Computed values

K2AgVSe4 (space group No. 70), substitutional As impurity at the Se site (As(Se)), substituted fraction x = 1/16 by optB88-vdW → total magnetization of the cell 1 Bohr magnetons, maximum local spin moment 0.473 Bohr magnetons
Co2Cu2Al (space group No. 139) by DFT-LDA → density of electronic states g(E) within roughly 0.2 eV on either side of the Fermi level 1.070 states/eV per atom, degree of spin polarisation around E_F -53.46 %, polycrystalline shear modulus in the Voigt-Reuss-Hill approximation 72.56 GPa, VRH-averaged elastic modulus E 194.9 GPa, stiffness matrix element C11 257.1 GPa, stiffness matrix element C12 170.2 GPa
WAu (space group No. 221) by WC (remark: doubtful: it includes the strain energy of another functional's geometry) → alloy formation energy referenced to the Im-3m phases of tungsten and gold 754.0 meV atom⁻¹
LaNi8P2 (space group No. 12), neutral Ni vacancy (V(Ni)) (next to 9 Ni and 1 P), 33-atom host supercell by optB88-vdW → density of electronic states g(E) within roughly 0.4 eV on either side of the Fermi level 0.770 states/eV per atom